DFT results

Calculations on KSrBiZrO6 (space group F-43m) with a calculation of effective masses (r2SCAN on HSE06's structure, without spin-orbit coupling) yield a distance from the holes' edge to the other spin's of 0.00 eV. With r2SCAN+D4, we obtain for stibioclaudetite (SbAsO3) (space group P2_1/c) a distance from the holes' edge to the other spin's of 0.00 eV. With a calculation of effective masses (r2SCAN on HSE06's structure, without spin-orbit coupling), we obtain for LaCu3Se3 (space group P-31m) a distance from the holes' edge to the other spin's of 0.00 eV and a mean mass of the heavier carrier in r2SCAN of 1.04 mₑ. Calculations on In2GeSiO6 (space group C2) with a calculation of effective masses (r2SCAN on HSE06's structure, without spin-orbit coupling) yield a distance from the holes' edge to the other spin's of 0.00 eV.